{"compound": "reaction HI* + Cl* → HCl* + I* on Mo(110) precovered with 8.9 Cl per nm²", "system": "A = 1.12 nm²", "method": "rev-vdW-DF2", "remark": "this method missed its lab check on clean surfaces' barriers; the layer rearranges into a higher form than its reference, and a lower one may exist", "activation barrier for the back reaction starting from separately adsorbed products [eV]": 0.92}